First-principles data

the gas-phase ion-pair formation e⁻ + InH(OtBu) → InH⁻ + OtBu⁺ (rearranged) + e⁻ by PBE0-D3(BJ)//ωB97X-D3(BJ) (remark: not checked against measurements) => thermochemical threshold energy at 0 K 7.41 eV
gas-phase dissociative electron attachment e⁻ + SiCl2(SMe) → SiCl2 + SMe⁻ by PBE0-D3(BJ)//ωB97X-D3(BJ) (remark: not checked against measurements) => thermochemical threshold energy at 0 K 0.38 eV
the gas-phase ion-pair formation e⁻ + Zr(OEt)4 → Zr(OEt)3⁺ + OEt⁻ + e⁻ by B2GP-PLYP-D3(BJ)//ωB97X-D3(BJ) (remark: not checked against measurements) => thermochemical threshold energy at 0 K 8.99 eV
MoOBr⁺ + Cl + 2e⁻ channel in electron ionization of gaseous MoOClBr by CCSD(T)//ωB97X-D3(BJ) (remark: not checked against measurements; some of this molecule's thresholds have a large triples correction) => thermochemical threshold energy at 0 K 12.59 eV
dissociative electron capture by gaseous ReI4 to give ReI3 + I⁻ by ωB97M-V//ωB97X-D3(BJ) (remark: not checked against measurements) => thermochemical threshold energy at 0 K -0.98 eV
gas-phase dissociative ionization e⁻ + HfCl3(StBu) → HfCl3 + StBu⁺ (rearranged) + 2 e⁻ by r²SCAN-D4//ωB97X-D3(BJ) (remark: not checked against measurements) => thermochemical threshold energy at 0 K 10.14 eV
gas-phase dissociative ionization e⁻ + Mo(CO)(CNMe) → Mo(CNMe) + CO⁺ + 2 e⁻, CNMe: methyl isocyanide by B2GP-PLYP-D3(BJ)//ωB97X-D3(BJ) (remark: not checked against measurements; a ground state's spin is unsure; spin-contaminated) => thermochemical threshold energy at 0 K 15.96 eV
the gas-phase ion-pair formation e⁻ + Zr(iPr)(OMe)3 → Zr(OMe)3⁺ + iPr⁻ + e⁻ by r²SCAN-D4//ωB97X-D3(BJ) (remark: not checked against measurements) => thermochemical threshold energy at 0 K 8.69 eV
gas-phase ion-pair production with cation rearrangement (e⁻ + InCl2(NiPr2) → InCl2⁻ + NiPr2⁺ + e⁻) by r²SCAN-D4//ωB97X-D3(BJ) (remark: not checked against measurements) => thermochemical threshold energy at 0 K 4.20 eV
dissociative electron attachment to gas-phase GaCl2Br yielding GaClBr⁻ + Cl by B2GP-PLYP-D3(BJ)//ωB97X-D3(BJ) (remark: not checked against measurements) => thermochemical threshold energy at 0 K 1.00 eV
gas-phase dissociative ionization e⁻ + GeCl3(OMe) → GeCl3 + OCH3⁺ (rearranged) + 2 e⁻ by PBE0-D3(BJ)//ωB97X-D3(BJ) (remark: not checked against measurements) => thermochemical threshold energy at 0 K 10.76 eV
gas-phase ion-pair formation e⁻ + IrCp(chd) → Ir(chd)⁺ + Cp⁻ + e⁻, chd: 1,3-cyclohexadiene by B2GP-PLYP-D3(BJ)//ωB97X-D3(BJ) (remark: not checked against measurements) => thermochemical threshold energy at 0 K 9.84 eV
gas-phase dissociative electron attachment e⁻ + RuCp(CO) → RuCp⁻ + CO by ωB97M-V//ωB97X-D3(BJ) (remark: not checked against measurements; a ground state's spin is unsure) => thermochemical threshold energy at 0 K 1.67 eV
gas-phase dissociative ionization e⁻ + Zr(OMe)2 → Zr(OMe) + OCH3⁺ (rearranged) + 2 e⁻ by CCSD(T)//ωB97X-D3(BJ) (remark: not checked against measurements; a ground state's spin is unsure) => thermochemical threshold energy at 0 K 12.06 eV
dissociative (e,2e) reaction of gas-phase OsF6 leading to neutral OsF5 and the F⁺ ion by PBE0-D3(BJ)//ωB97X-D3(BJ) (remark: not checked against measurements) => thermochemical threshold energy at 0 K 20.82 eV
gas-phase dissociative ionization e⁻ + GaH2Ph → GaHPh⁺ + H + 2 e⁻ by CCSD(T)//ωB97X-D3(BJ) (remark: not checked against measurements) => thermochemical threshold energy at 0 K 9.79 eV